NiRh4Pt4 (I4/mmm) by DFT (r2SCAN) → N_3d(E_F) of Ni in states/(eV·Ni atom) 0.99, N_4d(E_F) of Rh in states/(eV·Rh atom) 1.34, N_5d(E_F) of Pt in states/(eV·Pt atom) 0.80
YZn12 (I4/mmm) by DFT (r2SCAN) → N_4d(E_F) of Y in states/(eV·Y atom) 0.52, N_3d(E_F) of Zn in states/(eV·Zn atom) 0.005